DFT results

Measurements on KCN (NaCl type, Fm-3m) find a bulk modulus of 14.3 GPa.
Q: What does PBEsol, Reuss's bound, as under hydrostatic pressure give for antiferroelectric potassium cyanide?
A: The K_0 is 16 GPa.

In experiments on KTiO(AsO4) (Pna21), the static permittivity is 18.
Task: estimate the revPBE+D3 result for KTP-type KTA.
Answer: static k value 28.0